Computed values

r2SCAN+rVV10 run on Ge(100)-(2×1), with one H on each dimer atom, reaction Ge-H* + PH3 → Ge-PH2* + H2, 1.28 nm² cell finished: H-H distance at the transition state (a bond that the reaction forms) = 0.99 Å, P-Ge distance at the transition state (a bond that the reaction forms) = 2.74 Å, Ge-H distance at the transition state (a bond that the reaction breaks) = 1.87 Å, P-H distance at the transition state (a bond that the reaction breaks) = 1.67 Å, lower bound on the transition state's imaginary frequency = 1174 cm-1
DFT-PBEsol run on perovskite (SrTiO3)_8 cell with 1 O missing and Zn occupying 1 of the Ti positions, most favorable arrangement found, cell and ions relaxed, space group P1, referred to pseudo-cubic axes a ≤ b ≤ c (remark: the same calculation in r2SCAN+rVV10 missed its lab check; the cell is polar, so this may be a frozen ferroelectric's response; omits the quantum motion that keeps real SrTiO3 non-polar) finished: soft-mode frequency along a = 70 cm-1, soft-mode frequency along b = 70 cm-1, soft-mode frequency along c = 29 cm-1, soft-mode share of the ionic permittivity along a = 0.20, soft-mode share of the ionic permittivity along b = 0.14, soft-mode share of the ionic permittivity along c = 0.83
DFT-r2SCAN run on amorphous InGaZnO4, O atom (bonded to 1 In, 2 Ga and 1 Zn; 2.78 Å from the defect) at interstitial H (charge -1; as a hydroxyl; nearest metals Zn at 2.3 Å, Ga at 2.3 Å, In at 2.6 Å, Ga at 2.7 Å and Ga at 3.2 Å) (remark: such values missed their lab check; a learned potential made the glass; it may ionize in a larger cell; metals trap two of the electrons, and in HSE06 such forms are almost never as stable as charge +1; includes a lasting rearrangement of the glass) finished: quadrupole coupling C_Q of ¹⁷O = -1.94 MHz, field-gradient asymmetry η = 0.65
RPBE//rev-vdW-DF2 run on COOH(a) → CO(a) + OH(a), CoAl(110), Al/Co termination (remark: not checked against measurements) finished: reaction energy (each species adsorbed separately) = -1.29 eV
B2GP-PLYP-D3(BJ)//ωB97X-D3(BJ) run on O atom loss from gaseous NO2 to form NO (remark: not checked against measurements) finished: bond dissociation energy at 0 K = 3.11 eV
rev-vdW-DF2//r2SCAN+rVV10 run on otherwise H-covered Si(110), reaction NH3(g) → NH2* + H* (dissociative adsorption) at two top atoms that surface each other across a trough (bare Si and bare Si), 1.25 nm² cell (remark: r2SCAN+rVV10 missed its lab check on barriers) finished: activation barrier (from the adsorbed state) = 0.17 eV, transition-state energy (relative to the separated reactants) = -1.50 eV, reverse barrier = 0.94 eV
DFT-r2SCAN run on amorphous In-Zn oxide (In:Zn = 1:3), In atom (bonded to 6 O; 3.39 Å from the defect) at an O vacancy holding two H (charge 0; as two H on metals; the missing O was bonded to 1 In and 3 Zn; nearest metals Zn at 2.1 Å, Zn at 2.1 Å, Zn at 2.3 Å, In at 2.3 Å and Zn at 3.2 Å) (remark: not checked against measurements; a learned potential made the glass; with the core hole its sign may differ) finished: initial-state In 1s binding-energy shift (relative to its element's mean in the defect-free film) = -0.22 eV, initial-state In 1s binding-energy shift (relative to the same atom without the defect) = -0.08 eV
RPBE//rev-vdW-DF2 run on elementary step SiBr* + H* → HBr* + Si* on NbSi2(10-12) with Si termination (remark: the saddle has no imaginary mode on a rigid slab) finished: activation barrier from the separately adsorbed reactants = 1.80 eV
LAK on r2SCAN geometries run on amorphous In-Ga-Zn-O (In:Ga:Zn = 2:2:1), O atom (bonded to 1 In, 1 Ga and 1 Zn; 3.43 Å from the defect) at interstitial H (charge -1; as a hydroxyl; nearest metals Zn at 2.6 Å, In at 2.7 Å, In at 2.8 Å, In at 3.0 Å and Ga at 3.2 Å) (remark: such values missed their lab check; a learned potential made the glass; metals trap two of the electrons, and in HSE06 such forms are almost never as stable as charge +1; includes a lasting rearrangement of the glass) finished: quadrupole coupling C_Q of ¹⁷O = 4.43 MHz
scalar-relativistic r2SCAN run on pair of neutral N and Pb atoms in vacuum, lowest potential curve found, separated-atom asymptote set to zero (remark: not checked against measurements) finished: interaction energy (0.5 Å apart) = 926.1 eV, interaction energy (0.6 Å apart) = 519.4 eV, interaction energy (0.7 Å apart) = 303.0 eV
HISS run on oxygen vacancy near the a-Al2O3/a-InGaZn4O7 interface, d = 0.4 Å from interface 2 into a-Al2O3, first shell 2 Al / 1 In (remark: one site in one model; a nearby site is lower; a lower state of another sort isn't counted; includes a wider rearrangement of the stack; not converged with the cell's size; an unsure charge correction; a lower structure may be missing; the same calculation in HSE06 missed its lab check) finished: effective correlation energy U (charge +1) = -1.94 eV
DFT-HSE06 run on N on C's site with added H near the interface of SiO2 on 4H-SiC(11-20), interface 1, depth 2.4 Å on the 4H-SiC side (remark: one site in one model; the passivant doesn't stay bonded at the defect; its depth differs with its charge; not checked against measurements) finished: binding energy (positive if bound) relative to a free H atom (Fermi level at the VBM of 4H-SiC) = 2.25 eV
r2SCAN+rVV10 run on clean (010) face of orthorhombic NiSi (Pnma, shortest axis b), Al atom (bonded to 3 H and N, and to 2 Ni and Si of the surface) of intact adsorbed AlH3(NMe3), adsorbed at a surface density of 0.89 × 10¹⁴ per cm² (remark: the thin slab distorts; the surface is metastable, as it has a lower form; at best metastable, as a reacted form is lower) finished: shortest bond length Al-H = 1.71 Å, longest bond length Al-H = 1.79 Å, bond length Al-N = 2.01 Å, shortest bond length Al-Ni (to the surface) = 2.30 Å, longest bond length Al-Ni (to the surface) = 2.34 Å, bond length Al-Si (to the surface) = 2.65 Å
r2SCAN+rVV10 run on initially bare diamond(100), with symmetric dimers (2×1), after adsorbing 15.8 O per nm², removal of one surface atom as CO2(g), 1.01 nm² cell (remark: not checked against measurements; a rebuilt layer, which a real surface needn't reach; an upper bound; r2SCAN+rVV10's magnetism here may be an artefact) finished: removal energy (at the easiest site found, with any ligands taken from the surface) = 3.66 eV
DFT-r2SCAN run on β-Ga2O3 (C2/m) with Si on 8.33% of the Ga sites (3.2×10²¹ cm⁻³), periodic array of neutral dopants, site beside 4 O, at the undoped r2SCAN lattice, no spin-orbit coupling (remark: not checked against measurements) finished: dopant scattering potential for electrons (rms matrix element times cell volume, between states 0.87 Å⁻¹ apart and 1.74 eV from the band edge) = 6 eV Å³
rev-vdW-DF2//r2SCAN+rVV10 run on α-AlF3 (01-12) surface with one additional AlF3 unit on it, reaction Al* + 3 F* + 2 CH4(g) → AlF(CH3)2(g) + 2 HF(g) at the added Al atom (originally bonded to 5 F), 1.92 nm² supercell (remark: r2SCAN+rVV10 missed its lab check on which materials etch) finished: overall reaction energy per atom removed = 6.48 eV
r2SCAN+rVV10//rev-vdW-DF2 run on CHC adlayer on the Al-terminated γ-TiAl(110) surface, supercell area of 1.37 nm² (remark: not checked against measurements; the surface itself rearranges; the slab's lower magnetic state isn't used) finished: mean formation energy per adsorbate (8.8 per nm², against CH4(g) and H2(g)) = 3.14 eV
DFT-HSE06 run on theta-Al2O3 (space group C2/m), F(O)-V(Al) complex, most stable configuration of each charge state (remark: not checked against measurements) finished: change in formation energy at a hydrostatic volume change of -1.5% (charge -2, Fermi level at the valence band top) = -52 meV, change in formation energy at a hydrostatic volume change of +1.5% (charge -2, Fermi level at the valence band top) = 34 meV, change in formation energy at -2% biaxial strain in the (001) plane (charge -2, Fermi level at the valence band top) = -487 meV, change in formation energy at +2% biaxial strain in the (001) plane (charge -2, Fermi level at the valence band top) = 381 meV, change in formation energy at -1% strain under uniaxial stress along [100] (charge -2, Fermi level at the valence band top) = 46 meV, change in formation energy at +1% strain under uniaxial stress along [100] (charge -2, Fermi level at the valence band top) = -50 meV
scalar-relativistic MP2 run on an isolated pair of neutral Al and V atoms, lowest electronic state found, relative to the separate atoms (remark: not checked against measurements) finished: interaction energy (0.45 Å apart) = 876.9 eV, interaction energy (0.5 Å apart) = 646.2 eV, interaction energy (0.6 Å apart) = 380.6 eV, interaction energy (0.7 Å apart) = 244.9 eV, interaction energy (0.8 Å apart) = 162.7 eV, interaction energy (0.9 Å apart) = 106.0 eV
LAK on r2SCAN geometries run on indium zinc oxide (amorphous, 1 In per 5 Zn), In atom (neighbours O at 2.09, 2.10, 2.14, 2.20 and 2.57 Å; nearest metal Zn at 2.95 Å; 2.24 Å from the defect) at an O vacancy (charge +1; the missing O was bonded to 3 In; nearest metals In at 2.0 Å, In at 2.0 Å, In at 2.2 Å, Zn at 3.2 Å and Zn at 3.2 Å) (remark: a learned potential made the glass; it may ionize in a larger cell; this form is never the stable one in HSE06) finished: net s spin on the atom (in its PAW sphere) = 0.013 electrons, net p spin on the atom (in its PAW sphere) = 0.022 electrons, net d spin on the atom (in its PAW sphere) = 0.009 electrons
RPBE on rescaled rev-vdW-DF2 geometries run on interstitial oxygen just below the platinum (111) surface, 2.1 O nm⁻², minimum-energy site for 2.15 Å ≤ depth ≤ 4.3 Å (remark: the same calculation in rev-vdW-DF2 missed its lab check on pure metals) finished: absorption energy (O taken from gaseous H2O minus H2, negative if exothermic) = 4.06 eV, energy relative to O on the surface = 2.63 eV
transition-state theory on rev-vdW-DF2//r2SCAN+rVV10 run on a-HfO2 with a surface OH coverage of 6.7 per nm², reaction O-H* + HfCp(NMe2)3 → O-Hf(C5H5)(NMe2)2* + HNMe2 (HfCp(NMe2)3 = (cyclopentadienyl)tris(dimethylamido)hafnium) at a full inhibitor layer of 1,3-dimethylimidazol-2-ylidene (bound by IMe + H* → C5H9N2*; 0.8 per nm²), surface cell area 1.19 nm², p = 10 Pa (remark: not checked against measurements; from a constrained structure, not a true saddle; one patch of a glass that a learned potential made; the rate leaves out the wait in a deeper state, so may be far too fast; the top may be a constrained point on the way into the layer; with estimated vibrations) finished: Arrhenius activation energy of the reaction from the adsorbed state (250 °C) = 0.38 eV, log10 of the rate constant of the reaction from the adsorbed state in s⁻¹ (250 °C) = 9.5, log10 of the reverse rate constant in s⁻¹ (250 °C) = 1.2, log10 of the reaction probability per collision (250 °C) = -5.2
RPBE on rescaled r2SCAN geometries (VASP) run on Ru (space group Fm-3m), interstitial oxygen at an intrinsic stacking fault on the (111) plane (remark: not checked against measurements) finished: segregation energy (on the lowest site in the fault, negative if bound) = 0.350 eV, segregation energy (on the lowest site near the fault, negative if bound) = 0.107 eV
DFT-r2SCAN run on ZrSi2 (space group Cmcm), C(i) (remark: not checked against measurements) finished: formation energy relative to that of C's most stable site (extreme Zr-rich limit, where a native defect costs no energy) = 1.41 eV, formation energy relative to that of C's most stable site (extreme Si-rich limit, where a native defect costs no energy) = 1.15 eV, formation energy relative to that of C's most stable site (chemical potentials midway between their two extremes) = 0.63 eV
HSE06 on r2SCAN+rVV10 geometries run on antipolar orthorhombic (Pbca) HfO2 with Al on 6.25% of the cation sites and compensating vacancies on 1.56% of the O sites, clamped to the polar phase's (111) plane at +2% biaxial strain, in its own lowest orientation, one quasi-random Hf30Al2O63 cell (remark: not checked against measurements) finished: highest filled level relative to the polar Pca21 film's (aligned at the anions) = 0.02 eV, lowest empty level relative to the polar Pca21 film's (aligned at the anions) = 0.18 eV
DFT-r2SCAN run on single F-for-O substitution in amorphous-phase Ga2O3, charge -1, as a fluoride ion, with two electrons trapped near it, with F bonded to Ga at 1.84 Å, Ga at 2.19 Å (remark: a learned potential made the glass; the ion has left its site, so it's more like an interstitial near a neutral vacancy) finished: highest harmonic wavenumber of the defect's atoms, with the host held = 502 cm-1, Bader charge of that F = -0.79 e
CCSD(T)//ωB97X-D3(BJ) run on gas-phase dissociative ionization e⁻ + GeMe2I → GeMeI + CH3⁺ + 2 e⁻ (remark: not checked against measurements) finished: thermochemical threshold energy at 0 K = 11.55 eV
r2SCAN+rVV10//rev-vdW-DF2 run on MoOCl3 surface species on a Mo3Si(110) slab with silicon termination (remark: the same calculation in rev-vdW-DF2 missed its lab check on binding energies) finished: harmonic free energy of adsorption at 10 Pa (200 °C) = -1.66 eV, harmonic free energy of adsorption at 10 Pa (300 °C) = -1.33 eV, harmonic free energy of adsorption at 10 Pa (400 °C) = -1.02 eV
binary-encounter-Bethe (BEB) theory on Hartree-Fock orbitals with an ωB97M-V threshold run on gaseous SiF2(OEt), name: ethoxodifluorosilicon (remark: not checked against measurements) finished: electron-impact ionization rate coefficient (Maxwellian electrons, kT = 2 eV) = 1.4e-16 m³/s, electron-impact ionization rate coefficient (Maxwellian electrons, kT = 3 eV) = 1.2e-15 m³/s, electron-impact ionization rate coefficient (Maxwellian electrons, kT = 5 eV) = 8.6e-15 m³/s, electron-impact ionization rate coefficient (Maxwellian electrons, kT = 10 eV) = 5.5e-14 m³/s
DFT-r2SCAN run on indium gallium oxide (amorphous, 1 In per 1 Ga), O atom (bonded to 1 In and 2 Ga; 3.25 Å from the defect) at interstitial H (charge +1; as a hydroxyl; nearest metals In at 2.6 Å, In at 2.7 Å, Ga at 2.8 Å, In at 2.8 Å and Ga at 2.9 Å) (remark: such values missed their lab check; a learned potential made the glass) finished: quadrupole coupling C_Q of ¹⁷O = 5.00 MHz, field-gradient asymmetry η = 0.56
DFT-HSE06 run on Sn on B's site beside an adatom of H in free-standing monolayer h-BN finished: most stable charge with Fermi level in mid gap = 0.00 e, highest stable charge = 0.00 e, lowest stable charge = -1 e
CCSD(T)//ωB97X-D3(BJ) run on gas-phase dissociation CH3CO → CMe + O, parent molecule: acetyl radical (remark: not checked against measurements) finished: bond dissociation energy at 0 K = 7.75 eV